Na2Lu3(TeO3)4I3 (P2/c) | HSE06 | calculated energy band gap 3.1 eV
titanium antimonide Ti5Sb3 (Pnma) | r2SCAN | density of states at the Fermi energy 0.70 per eV per atom
Li-Ca-Rh compound LiCa2Rh2 (Immm) | r2SCAN | average Bader volume of Li 3.5 Å3 | average Bader volume of Ca 15.0 Å3 | average Bader volume of Rh 34.5 Å3
LiPb2B5O10 (P21/m) | HSE06 | calculated energy band gap 4.8 eV
chromium diarsenide (C2/m) | r2SCAN | ρλ along the worst axis 65.8 ×10⁻¹⁶ Ω m²
rubidium thallium oxide Rb3TlO3 (C2/m) | r2SCAN | hole mass 5° off [101] 5.0 m₀ | hole effective mass along [010] 11 m₀ | hole mass 2° off [10−1] 15 m₀
Ra4CaMn2MoO12 (R3m) | r²SCAN+U shifted to the HSE06 gap | long-wavelength index of refraction 2.14 | clamped-ion dielectric permittivity ε(∞) 4.56 | index of refraction at 589 nm 2.21 | long-wavelength birefringence 0.071 | birefringence Δn at 589 nm 0.093 | Abbe number V_d 19
Mg-Ag compound Mg3Ag4 (I4/mmm) | r2SCAN | ρλ along the worst axis 11.1 ×10⁻¹⁶ Ω m²